rVV10 run on TaHf2Se4Te2 (P3m1, No. 156), +0.5% uniaxial strain along [1-100] (remark: without LO-TO splitting) finished: top zone-centre optical mode = 217 cm^-1
PET-OMat-S (machine-learned potential) run on SnCd2Se3S (Cm, No. 8) finished: polycrystalline shear wave velocity = 1.567 km/s, elastic-constant Debye temperature TD = 166.7 K
DFT-PBEsol run on TiO (P-62m), +1.5% biaxial strain in the (0001) plane finished: density of electronic states g(E) within roughly 0.2 eV on either side of the Fermi level = 0.148 states/eV per atom, E(ε) − E(0) = 6.440 meV atom⁻¹, average in-plane stress (tensile positive) = 6.701 GPa
vdW-DF-cx run on CuAuCa2 (Fm-3m, No. 225) finished: elastic stiffness c44 = 37.37 GPa, Poisson's ratio νH in the Hill approximation = 0.291, longitudinal wave velocity of the polycrystalline aggregate = 3.842 km/s, polycrystalline shear wave velocity = 2.084 km/s, elastic-constant Debye temperature TD = 246.2 K
OFR2 run on Pt3AlTa (Cmcm, No. 63) finished: cell volume per atom = 15.6 Å3/atom
r2SCAN+D3(BJ) run on CuAu-ordered GaAlAs2 (P-4m2) (remark: doubtful: it includes the strain energy of another functional's geometry) finished: relative energy E_rel (reference: R3m structure) = 1.21 meV atom⁻¹
DFT-PBEsol run on Ca2PF (Pmmn, No. 59), +2% biaxial strain in the (001) plane finished: E(ε) − E(0) = 5.463 meV atom⁻¹, average in-plane stress (tensile positive) = 2.040 GPa
PET-MAD-S 1.6 (machine-learned potential) run on BeSrSbH (P3m1, No. 156) finished: lowest optical phonon frequency at Γ (imaginary shown as negative) = 120.9 cm^-1